Computed values

the gas-phase dissociation SnH2I⁺ → SnHI + H⁺ was studied in ωB97M-V//ωB97X-D3(BJ) (remark: not checked against measurements), where its energy of dissociation at 0 K equals 7.54 eV.
Within ωB97M-V//ωB97X-D3(BJ), NbOF3⁺ → NbOF2⁺ + F (gas phase) (remark: not checked against measurements) is found to have an energy of dissociation at 0 K of 2.89 eV.